Formula & Case & Theory & Remark & Result \\
\hline
ZnO (P63mc) with Sb on 1.39% of the Zn sites (5.9×10²⁰ cm⁻³) & periodic array of neutral dopants, at the undoped r2SCAN lattice, site symmetry 3m, no spin-orbit coupling & LAK on r2SCAN geometries & the same calculation in HSE06 missed its lab check; another form is close in energy, and other methods may prefer it & Fermi level with the valence band maximum set to zero 2.393 eV; absorption-edge blueshift 1.019 eV; electron conductivity effective mass 0.431 m_0; Drude plasma frequency 1.37 eV \\
GaAs:Te (F-43m, N_Te = 8.1×10²⁰ cm⁻³, 3.7% of As sites) & non-SOC calculation, ordered array of neutral impurities, host at its undoped r2SCAN lattice constants & TASK on r2SCAN geometries & the same calculation in HSE06 missed its lab check; the sampled k-points may miss some valleys & Fermi level with the valence band maximum set to zero 2.224 eV; absorption-edge blueshift 0.751 eV; electron conductivity effective mass 0.214 m_0; Drude plasma frequency 2.29 eV \\
Si3Ge in the P-4m2 structure with 4.17% As occupancy of the Si sublattice (1.5×10²¹ cm⁻³) & ordered alloy, periodic array of neutral dopants, site beside 2 Si and 2 Ge, at the undoped r2SCAN lattice, site symmetry mm2, no spin-orbit coupling & HSE06 on r2SCAN geometries & this method missed its lab check; another form is close in energy, and other methods may prefer it; the sampled k-points may miss some valleys & Fermi level with the valence band maximum set to zero 1.388 eV; electron conductivity effective mass 0.454 m_0; Drude plasma frequency 2.14 eV \\
fluorine-doped SnO2 (space group P42/mnm) with 2.08% of the oxygen substituted (1.1×10²¹ dopant atoms/cm³) & non-SOC calculation, ordered array of neutral impurities, host at its undoped r2SCAN lattice constants & r2SCAN & the same calculation in HSE06 missed its lab check & Fermi level with the valence band maximum set to zero 3.004 eV; absorption-edge blueshift 1.410 eV; electron conductivity effective mass 0.411 m_0; Drude plasma frequency 1.96 eV \\
InAs:S (F-43m, N_S = 5.6×10²⁰ cm⁻³, 3.12% of As sites) & ordered doping with neutral centers, lattice parameters constrained to undoped r2SCAN+rVV10 values, excluding spin-orbit coupling & HSE06 on r2SCAN geometries & this method missed its lab check; the sampled k-points may miss some valleys & Fermi level with the valence band maximum set to zero 1.726 eV; absorption-edge blueshift 1.454 eV; electron conductivity effective mass 0.235 m_0; Drude plasma frequency 1.81 eV \\
As-doped Si (Fd-3m, 3.9×10²⁰ cm⁻³, 0.781 at.% substitutional As) & non-SOC calculation, ordered array of neutral impurities, host at its undoped r2SCAN lattice constants & LAK on r2SCAN geometries & the same calculation in HSE06 missed its lab check & Fermi level with the valence band maximum set to zero 1.269 eV; electron conductivity effective mass 0.350 m_0; Drude plasma frequency 1.24 eV \\
ZnO (P63mc) with In on 2.08% of the Zn sites (8.8×10²⁰ cm⁻³) & periodic array of neutral dopants, at the undoped r2SCAN lattice, no spin-orbit coupling & LAK on r2SCAN geometries & the same calculation in HSE06 missed its lab check & Fermi level with the valence band maximum set to zero 2.370 eV; absorption-edge blueshift 1.024 eV; electron conductivity effective mass 0.445 m_0; Drude plasma frequency 1.65 eV \\
4H-SiC (P63mc) with a substitutional P concentration of 1.0×10²¹/cm³ (2.08% of C lattice sites) & uncharged dopants in a regular array, each on a hexagonal site next to 4 silicon atoms, r2SCAN lattice as before doping, 3m symmetry at the dopant, SOC ignored & r2SCAN & the same calculation in HSE06 missed its lab check; another form is close in energy, and other methods may prefer it & Fermi level with the valence band maximum set to zero 2.830 eV; electron conductivity effective mass 0.442 m_0; Drude plasma frequency 1.77 eV \\
R3m InGaZnO4 with Si substituted for 6.25% of the Zn atoms (7.7×10²⁰ cm⁻³) & Ga/Zn layer-ordered crystal, periodic neutral dopants on Cs sites, pristine r2SCAN cell, no SOC & TASK on r2SCAN geometries & the same calculation in HSE06 missed its lab check & Fermi level with the valence band maximum set to zero 3.941 eV; absorption-edge blueshift 1.304 eV; electron conductivity effective mass 0.508 m_0; Drude plasma frequency 2.04 eV \\
tungsten-doped SnO2 (space group P42/mnm) with 4.17% of the tin substituted (1.1×10²¹ dopant atoms/cm³) & non-SOC calculation, ordered array of neutral impurities, host at its undoped r2SCAN lattice constants & LAK on r2SCAN geometries & the same calculation in HSE06 missed its lab check; dopant states pin the Fermi level, so the carrier count is an estimate & Fermi level with the valence band maximum set to zero 3.180 eV; absorption-edge blueshift 1.120 eV; electron conductivity effective mass 0.370 m_0; Drude plasma frequency 1.54 eV \\
cubic In2O3 (space group Ia-3) in which Sn replaces 1.56% of the In atoms (4.8×10²⁰ cm⁻³) & neutral dopants periodically arranged on sites of symmetry -3 with 6-fold oxygen coordination, undoped lattice constants from r2SCAN, SOC omitted & r2SCAN & the same calculation in HSE06 missed its lab check; another form is close in energy, and other methods may prefer it & Fermi level with the valence band maximum set to zero 2.459 eV; absorption-edge blueshift 0.821 eV; electron conductivity effective mass 0.330 m_0; Drude plasma frequency 1.41 eV \\
zinc-blende SiC (3C, F-43m) with 6.25% P substitution on the Si sublattice (3.0×10²¹ dopants/cm³) & non-SOC calculation, ordered array of neutral impurities, host at its undoped r2SCAN lattice constants & HSE06 on r2SCAN geometries & this method missed its lab check & Fermi level with the valence band maximum set to zero 3.132 eV; electron conductivity effective mass 0.404 m_0; Drude plasma frequency 3.21 eV \\
R3m InGaZnO4 with Al substituted for 6.25% of the Zn atoms (7.7×10²⁰ cm⁻³) & Ga and Zn on separate crystal planes, periodically arranged neutral dopants, cell fixed to the undoped r2SCAN one, spin-orbit interaction omitted & LAK on r2SCAN geometries & the same calculation in HSE06 missed its lab check & Fermi level with the valence band maximum set to zero 2.982 eV; absorption-edge blueshift 1.012 eV; electron conductivity effective mass 0.396 m_0; Drude plasma frequency 1.63 eV \\
Bi-doped Ge (Fd-3m, 6.8×10²⁰ cm⁻³, 1.56 at.% substitutional Bi) & periodic dopants in the neutral charge state, undoped r2SCAN lattice vectors, spin-orbit effects omitted, bottom of the conduction band taken at L & LAK on r2SCAN geometries & the same calculation in HSE06 missed its lab check; the sampled k-points may miss some valleys & Fermi level with the valence band maximum set to zero 1.064 eV; absorption-edge blueshift 0.306 eV; electron conductivity effective mass 0.189 m_0; Drude plasma frequency 2.23 eV \\
Ge (Fd-3m) with P on 0.463% of the Ge sites (2.0×10²⁰ cm⁻³) & periodic array of neutral dopants, at the undoped r2SCAN lattice, no spin-orbit coupling, conduction band edge taken at L & r2SCAN & the same calculation in HSE06 missed its lab check; the sampled k-points may miss some valleys & Fermi level with the valence band maximum set to zero 0.635 eV; absorption-edge blueshift 0.276 eV; electron conductivity effective mass 0.138 m_0; Drude plasma frequency 1.42 eV \\
Si (Fd-3m) with Bi on 1.85% of the Si sites (9.2×10²⁰ cm⁻³) & periodic array of neutral dopants, at the undoped r2SCAN lattice, no spin-orbit coupling & TASK on r2SCAN geometries & the same calculation in HSE06 missed its lab check & Fermi level with the valence band maximum set to zero 1.204 eV; electron conductivity effective mass 0.360 m_0; Drude plasma frequency 1.87 eV \\